First-principles data

crystal  symmetry  case  method  remark  result
NiRu4V3  I4/mmm  -  r2SCAN+rVV10  -  mean density of states in a window of roughly ±0.2 eV centred on EF 0.965 states/eV per atom
GaCuNiRh  -  film, in (110) orientation,, around 8 angstroms thick, outermost copper swapped out for silver  DFT (PBEsol)  doubtful  mean density of states in a window of roughly ±0.2 eV centred on EF 0.720 states/eV per atom
SnNbHf2S8  P2/m  2D sheet, 1L  HSE06+D3(BJ)  -  mean density of states in a window of roughly ±0.2 eV centred on EF 0.178 states/eV per atom
LaNi2In  R-3m  -  SCAN+rVV10  -  mean density of states in a window of roughly ±0.2 eV centred on EF 0.685 states/eV per atom; avg. Fermi velocity vF 4.218 10⁵ m/s
Al5CuPtCo  -  film, in (110) orientation,, around 8 angstroms thick, outermost aluminum swapped out for titanium  r2SCAN meta-GGA  -  mean density of states in a window of roughly ±0.2 eV centred on EF 0.477 states/eV per atom
RuWTaTi  P4mm  (110)-oriented surface, t_film = 8.9 Å  r2SCAN meta-GGA  -  mean density of states in a window of roughly ±0.2 eV centred on EF 0.794 states/eV per atom
SnNi2Sb  P-6m2  (11-20)-oriented surface, t_film = 9.8 Å  r2SCAN meta-GGA  -  mean density of states in a window of roughly ±0.2 eV centred on EF 0.589 states/eV per atom
MoNb8  I4/mmm  -  r2SCAN+SOC  -  mean density of states in a window of roughly ±0.2 eV centred on EF 1.298 states/eV per atom